We ran DFT-r2SCAN on BaSbF7 [P2_1/c, no. 14] and found that its electron density of states mass is 0.89 m_e, its effective density of conduction states at 300 K is 2.1e+19 per cm³, its distance to the next conduction band is 0.53 eV, its hole density of states mass is 28 m_e, its effective density of valence states at 300 K is 3.7e+21 per cm³ and its distance to the next valence band is 0.00 eV. We ran DFT-r2SCAN on Rb4Ac3PuO8 [R-3m] and found that its electron density of states mass is 0.30 m_e, its effective density of conduction states at 300 K is 4.1e+18 per cm³, its distance to the next conduction band of its spin is 0.13 eV, its distance to the conduction bottom of the other spin is 0.07 eV, its hole density of states mass is 10 m_e and its effective density of valence states at 300 K is 8.3e+20 per cm³. When Al12SrO19 [P6_3mc, no. 186] is calculated with DFT-r2SCAN, the electron density of states mass is 0.45 m_e, the effective density of conduction states at 300 K is 7.7e+18 per cm³, the distance to the next conduction band is 0.07 eV, the hole mass is 1.8 m_e, the hole density of states mass is 2.6 m_e and the effective density of valence states at 300 K is 1.1e+20 per cm³. We ran r2SCAN+rVV10 on TaRb2OCl5 [I4mm, no. 107] and found that its electron density of states mass is 3.4 m_e, its effective density of conduction states at 300 K is 1.6e+20 per cm³, its distance to the next conduction band is 1.52 eV, its hole mass is 2.4 m_e, its hole density of states mass is 4.6 m_e and its effective density of valence states at 300 K is 2.5e+20 per cm³. We ran r2SCAN+rVV10 on ordered Ba0.2Ca0.8Te [C2/m, no. 12] and found that its electron density of states mass is 0.74 m_e, its effective density of conduction states at 300 K is 1.6e+19 per cm³, its distance to the next conduction band is 0.95 eV, its hole mass is 0.63 m_e, its hole density of states mass is 0.94 m_e and its effective density of valence states at 300 K is 2.3e+19 per cm³. When C3H3NOS2 [P2_1/c, no. 14] is calculated with r2SCAN+rVV10, the electron density of states mass is 4.2 m_e, the effective density of conduction states at 300 K is 2.2e+20 per cm³, the distance to the next conduction band is 0.00 eV, the hole mass is 5.5 m_e, the hole density of states mass is 5.5 m_e and the effective density of valence states at 300 K is 3.2e+20 per cm³. We ran r2SCAN+rVV10 on Sn2ZnNa2S6 [Fdd2, no. 43] and found that its electron density of states mass is 0.32 m_e, its effective density of conduction states at 300 K is 4.6e+18 per cm³, its distance to the next conduction band is 0.50 eV, its hole mass is 2.4 m_e, its hole density of states mass is 3.8 m_e and its effective density of valence states at 300 K is 1.8e+20 per cm³. We ran r2SCAN+rVV10 on C12H14I2N2O8 [P-1, no. 2] and found that its electron density of states mass is 5.2 m_e, its effective density of conduction states at 300 K is 3e+20 per cm³, its distance to the next conduction band is 0.12 eV, its hole mass is 15 m_e, its hole density of states mass is 12 m_e and its effective density of valence states at 300 K is 1e+21 per cm³. We ran r2SCAN+rVV10 on Rb2PbTh2Te6 [C2/m] and found that its electron density of states mass is 1.8 m_e, its effective density of conduction states at 300 K is 5.9e+19 per cm³, its distance to the next conduction band is 0.05 eV, its hole mass is 1.5 m_e, its hole density of states mass is 2.6 m_e and its effective density of valence states at 300 K is 1.1e+20 per cm³. We ran r2SCAN+U on NaMnS2O8 [P-1, no. 2] and found that its electron density of states mass is 9.1 m_e, its effective density of conduction states at 300 K is 6.8e+20 per cm³, its distance to the next conduction band of its spin is 4.87 eV, its distance to the conduction bottom of the other spin is 2.12 eV, its hole mass is 2.2 m_e and its hole density of states mass is 1.7 m_e. We ran DFT-r2SCAN on RhScPr2O6 [P2_1/c, no. 14] and found that its electron density of states mass is 2.0 m_e, its effective density of conduction states at 300 K is 7.3e+19 per cm³, its distance to the next conduction band is 0.00 eV, its hole mass is 3.9 m_e, its hole density of states mass is 7.5 m_e and its effective density of valence states at 300 K is 5.1e+20 per cm³. We ran r2SCAN+rVV10 on MgNaKCl4 [P2_1/m, no. 11] and found that its electron density of states mass is 0.43 m_e, its effective density of conduction states at 300 K is 7.1e+18 per cm³, its distance to the next conduction band is 1.60 eV, its hole mass is 2.4 m_e, its hole density of states mass is 6.8 m_e and its effective density of valence states at 300 K is 4.4e+20 per cm³.